DFT results

Within MACE-MPA-0+D3(BJ) (machine-learned potential), a 2D sheet of BiSbSTe₂ in No. 160 (1 monolayer) is found to have an energy of cleavage of 0.41 J/m².
Within r2SCAN+D3(BJ), a sheet of Mg3ICl5 in P31m (2 layers) is found to have an energy of cleavage of 0.17 J/m².